First-principles data

## densified glassy SiO<sub>2</sub>, one CO2 molecule, at one cell's lowest site, centred 2.53 Å from the nearest atom of the undisturbed glass, closest contact C to O 2.66 Å
r2SCAN on r2SCAN+rVV10 geometries results
remark: not checked against measurements; the glass is a bond-switching model
incorporation energy relative to the isolated gas species (negative if bound): 0.17 eV

## Si<sub>2</sub>N<sub>2</sub>O with an amorphous structure, one H2O molecule, at one cell's lowest site, centred 2.23 Å from the nearest atom of the undisturbed glass, closest contact H to N 1.69 Å
r2SCAN on r2SCAN+rVV10 geometries results
remark: not checked against measurements; a learned potential made the glass; for the intact gas, which may also react with the glass
incorporation energy relative to the isolated gas species (negative if bound): -0.49 eV

## NiAl [Pm-3m], F trapped at a vacancy of Ni, F next to 2 Al, including the vacancy's formation, F taken from F2 gas, removed Ni referred to the pure element
PBEsol on rescaled r2SCAN geometries results
remark: not checked against measurements
energy of solution ΔE<sub>sol</sub> (ZPE not included): -0.72 eV
energy of solution corrected for zero-point vibrations using r2SCAN frequencies: -0.71 eV

## BPSG dielectric containing three boron and two phosphorus atoms per 14 silicon atoms (represented by Si<sub>28</sub>B<sub>6</sub>P<sub>4</sub>O<sub>75</sub>), one Xe atom, at one cell's lowest site, centred 2.95 Å from the nearest atom of the undisturbed glass, closest contact Xe to O 3.18 Å
PBE0-D3(BJ) on r2SCAN+rVV10 geometries results
remark: not checked against measurements; the glass is a bond-switching model
incorporation energy relative to the isolated gas species (negative if bound): -0.15 eV

## porous OSG (SiCOH) with CH3/Si = 2/3 (Si<sub>27</sub>C<sub>18</sub>O<sub>45</sub>H<sub>54</sub> cell), one Ar atom, at one cell's lowest site, centred 2.83 Å from the nearest atom of the undisturbed glass, closest contact Ar to H 2.98 Å
rev-vdW-DF2 on r2SCAN+rVV10 geometries results
remark: not checked against measurements; the glass is a bond-switching model
incorporation energy relative to the isolated gas species (negative if bound): -0.19 eV

## TiAl (titanium monoaluminide) [P4/mmm], F<sub>i</sub>, most stable site, F next to 1 Al and 4 Ti, F taken from F2 gas
r²SCAN results
remark: not checked against measurements; run without spin, though r2SCAN would give the crystal moments
energy of solution ΔE<sub>sol</sub> (ZPE not included): -2.07 eV
dissolution energy including zero-point vibrational energy: -2.03 eV

## amorphous sp² network of BN, one Kr atom, at one cell's lowest site, centred 3.19 Å from the nearest atom of the undisturbed glass, closest contact Kr to B 3.19 Å
rev-vdW-DF2 on r2SCAN+rVV10 geometries results
remark: not checked against measurements; the glass is a bond-switching model
incorporation energy relative to the isolated gas species (negative if bound): -0.40 eV

## an extra Ru atom in borosilicate glass with four B to 15 Si, charge -1, Fermi level at mid-gap, mean over cells' lowest sites
DD-PBE0 on r2SCAN geometries results
remark: not checked against measurements; the glass is a bond-switching model
formation energy with μ_Ru set to the energy of an isolated Ru atom: 2.27 eV

## NbN [P-6m2], Al on N's site
RPBE on r2SCAN geometries results
remark: not checked against measurements
defect formation energy of dissolved Al, chemical potentials set by bulk Al and N<sub>2</sub>: 7.89 eV

## an extra Ag atom in amorphous Ta50Si20N30, relaxed from the largest voids, mean over sites
r²SCAN results
remark: not checked against measurements; a learned potential made the glass; the glass settled further at some sites
solution energy relative to bulk Ag: 1.24 eV

## Ni3Si [Pm-3m], interstitial F, most stable site, F next to 1 Si and 3 Ni, F taken from HF with release of H2
PBEsol on rescaled r2SCAN geometries results
remark: not checked against measurements
energy of solution ΔE<sub>sol</sub> (ZPE not included): 4.76 eV
energy of solution corrected for zero-point vibrations using r2SCAN frequencies: 4.73 eV

## interstitial Cu in p-OSG (SiCOH), CH3/Si = 2/3, charge 0, mean over cells' lowest sites
PBEsol on r2SCAN geometries results
remark: not checked against measurements; the glass is a bond-switching model
solution energy relative to bulk Cu: 3.67 eV
formation energy with μ_Cu set to the energy of an isolated Cu atom: -0.41 eV